crystal & case & method & remark & interatomic distance between bonded Mg and C atoms [angstrom] & shortest Mg(adsorbate)–Ru(surface) bond length [angstrom] & maximum Mg–Ru bond distance to the substrate [angstrom] & r(Mg_ads–Al_surf) [angstrom] & height above the topmost non-hydrogen atom of the adsorbate-free surface [angstrom] \\
\hline
pristine RuAl (110) facet & Mg atom (bonded to 2 C, and to 2 Ru and 2 Al of the surface) of intact adsorbed MgCp2, coverage 1.00 per nm² & r2SCAN+rVV10 & partly dissociated, with a bond stretched by over 18%; at best metastable, as a reacted form is lower & 2.40 & 2.69 & 2.70 & 3.01 & 2.2 \\